{"compound": "YSc₃O₆", "space_group": "Ia3̄, no. 206", "system": "missing Y atom, in the growth that favours it most", "method": "r2SCAN with HSE06 band edges", "formation energy (charge +2, Fermi level at VBM) [eV]": 4.25, "formation energy (charge +1, Fermi level at VBM) [eV]": 5.15, "formation energy (charge 0, Fermi level at VBM) [eV]": 6.28, "formation energy (charge -2, Fermi level at VBM) [eV]": 8.62, "formation energy (charge -3, Fermi level at VBM) [eV]": 10.37}
{"compound": "cubic diamond (C)", "system": "substitutional Ge next to substitutional Sn", "method": "HSE06", "remark": "Ge_C–Sn_C(+1) may not be converged", "complex binding energy ((Ge_C-Sn_C)⁺ formed from Ge_C⁰ + Sn_C⁰ + h⁺, > 0 is attractive) [eV]": -2.17}
{"compound": "ZnMnCl₄", "space_group": "P2/m, no. 10", "method": "r2SCAN+U+rVV10", "area-normalized exfoliation energy [meV Å⁻²]": 12.7, "per-atom exfoliation energy [meV/atom]": 48, "single-layer ionization energy (IE) [eV]": 7.35, "electron affinity (EA) of a single layer [eV]": 3.27}
{"compound": "Lu₅GaS₉", "space_group": "P1̄, no. 2", "system": "missing S atom, site 2i at 0.09 0.98 0.81", "method": "r2SCAN with HSE06 band edges", "remark": "further charges may be stable", "(2+/+) level relative to the valence band maximum [eV]": 1.77, "(2+/+) level's depth below the conduction band minimum [eV]": 0.98, "(+/0) level relative to the valence band maximum [eV]": 2.46, "(+/0) level's depth below the conduction band minimum [eV]": 0.30}
{"compound": "(110)-oriented FePd₇ surface", "space_group": "Fm3̄m, no. 225", "system": "half a plane of Pd termination above FePd₃", "method": "r2SCAN", "surface energy σ [J/m^2]": 1.8}
{"compound": "(001)-oriented SmSF surface", "space_group": "P4/nmm, no. 129", "system": "S termination above Sm", "method": "r2SCAN", "remark": "4f levels left out", "azimuthally averaged tensile surface stress [N/m]": 3.1}
{"compound": "hexagonal La2O3", "space_group": "P-3m1", "system": "Si on La's site next to interstitial O", "method": "HSE06", "remark": "the host may rearrange around O_i(+2)", "complex binding energy ((Si_La-Oᵢ)³⁺ formed from Si_La⁺ + Oᵢ²⁺, > 0 is attractive) [eV]": -0.25}
{"compound": "m-LaVO₄", "system": "Si atom occupying a vanadium lattice site", "method": "r2SCAN with HSE06 band edges", "remark": "further charges may be stable", "full width at half maximum of the emission band at room temperature for electron capture at charge 0 [eV]": 0.67}
{"compound": "zircon-type CeSiO₄", "system": "N atom occupying an O lattice site", "method": "r2SCAN with HSE06 band edges", "(+/0) level relative to the valence band maximum [eV]": 1.44, "(+/0) level's depth below the conduction band minimum [eV]": 1.74, "(0/−) level relative to the valence band maximum [eV]": 2.00, "(0/−) level's depth below the conduction band minimum [eV]": 1.18}
{"compound": "(101̄0)-oriented BiNiTeO₆ surface", "space_group": "P3̄1c, no. 163", "system": "Ni (out of NiTe) termination above 2 O, 2 O, Te (out of NiTe) and Bi₂O₄, from the bulk band edges", "method": "r2SCAN", "conduction band minimum below the vacuum level [eV]": 5.9}
{"compound": "LaY₇O₁₂", "space_group": "C2/c, no. 15", "system": "interstitial Y, in the growth that favours it most", "method": "r2SCAN with HSE06 band edges", "remark": "further charges may be stable", "formation energy (charge +3, Fermi level at VBM) [eV]": -8.15, "formation energy (charge +2, Fermi level at VBM) [eV]": -4.25, "formation energy (charge +1, Fermi level at VBM) [eV]": 0.14, "formation energy (charge 0, Fermi level at VBM) [eV]": 5.01, "formation energy (charge -1, Fermi level at VBM) [eV]": 9.72, "formation energy (charge -2, Fermi level at VBM) [eV]": 14.82}
{"compound": "TiFeRuSi", "space_group": "F-43m", "system": "C on Si's site, in the growth that favours it most", "method": "r2SCAN with HSE06 band edges", "formation energy (charge 0, Fermi level at VBM) [eV]": 5.19}
{"compound": "monoclinic HfO2", "space_group": "P21/c", "system": "S on O's site next to Ti on Hf's site", "method": "HSE06", "total magnetization for charge state q = +4 [Bohr magnetons]": 0, "total magnetization for charge state q = +2 [Bohr magnetons]": 0, "total magnetization for charge state q = 0 [Bohr magnetons]": 0, "total magnetization for charge state q = -1 [Bohr magnetons]": 1, "total magnetization for charge state q = -2 [Bohr magnetons]": 2}
{"compound": "ZrS₂", "space_group": "R3̄m, no. 166", "system": "Cl atom occupying a S lattice site, site 6c at 0 0 0.21, in the growth that favours it most", "method": "r2SCAN+rVV10 with HSE06 band edges", "formation energy (charge +1, Fermi level at VBM) [eV]": -1.26, "formation energy (charge 0, Fermi level at VBM) [eV]": 0.36}
{"compound": "BaAgScSe₃", "space_group": "P2₁/m, no. 11", "system": "N atom occupying a Se lattice site, site 2e at 0.54 0.25 0.36", "method": "DD-RSH-CAM", "(0/−) level relative to the valence band maximum [eV]": 0.03, "(0/−) level's depth below the conduction band minimum [eV]": 1.72}
{"compound": "(101)-oriented Nb₄VSi₃ surface", "space_group": "I4/mcm, no. 140", "system": "Nb termination above Si", "method": "r2SCAN", "WF [eV]": 4.0}
{"compound": "La₂ScAlO₆", "space_group": "P2₁/c, no. 14", "system": "small electron polaron", "method": "r2SCAN", "trapping energy [eV]": 0.56, "level position below the CBM [eV]": 1.40, "lattice distortion energy [eV]": 0.84, "hopping barrier [eV]": 0.26}
{"compound": "TlCd(NO₂)₃", "space_group": "R3, no. 146", "system": "Tb atom occupying a Cd lattice site, in equilibrium with the phases into which the crystal would decompose", "method": "r2SCAN with HSE06 band edges", "remark": "further charges may be stable", "formation energy (charge +1, Fermi level at VBM) [eV]": -0.45, "formation energy (charge 0, Fermi level at VBM) [eV]": 2.01}
{"compound": "fibrous red phosphorus (P)", "system": "substitutional O, site 2i at 0.04 0.1 0.35, in the growth that favours it most", "method": "r2SCAN+rVV10 with HSE06 band edges", "formation energy (charge +1, Fermi level at VBM) [eV]": 1.54, "formation energy (charge 0, Fermi level at VBM) [eV]": 1.80, "formation energy (charge -1, Fermi level at VBM) [eV]": 3.30}
{"compound": "(001)-oriented CuAl surface", "space_group": "Pnma, no. 62", "system": "CuAl termination above CuAl", "method": "r2SCAN", "WF [eV]": 4.1}
{"compound": "TiO2", "space_group": "P42/mnm", "system": "Br migration by the interstitial mechanism, rutile, charge +1", "method": "r2SCAN", "migration energy (Em) for three-dimensional transport [eV]": 0.94}
{"compound": "pyrochlore Ca₂Nb₂O₇", "system": "missing O atom, site 8a at 0.12 0.12 0.12", "method": "DD-RSH-CAM", "remark": "further charges may be stable; The perfect crystal gains by a distortion that a defect or a carrier set off in another calculation, so it is probably unstable at 0 K, and these numbers are for the undistorted form", "(2+/0) level relative to the valence band maximum [eV]": 3.00, "(2+/0) level's depth below the conduction band minimum [eV]": 0.74}
{"compound": "m-ZrO₂", "system": "Ga atom occupying a Zr lattice site next to a Si atom occupying a Zr lattice site", "method": "r2SCAN", "complex binding energy ((Ga_Zr-Si_Zr)⁰ formed from Ga_Zr⁰ + Si_Zr⁰, > 0 is attractive) [eV]": 0.99, "complex binding energy ((Ga_Zr-Si_Zr)⁻ formed from Ga_Zr⁻ + Si_Zr⁰, > 0 is attractive) [eV]": 0.72}
{"compound": "(010)-oriented Zr₃NiPt₂ZnAl₂ surface", "space_group": "Amm2, no. 38", "system": "half a plane of Al termination above Pt and, on the other side, half a plane of Al termination above ZrNiZn", "method": "r2SCAN", "surface energy γ̄ (mean of top and bottom surfaces) [J/m^2]": 2.10, "azimuthally averaged mean surface stress (tensile > 0) [N/m]": 1.1}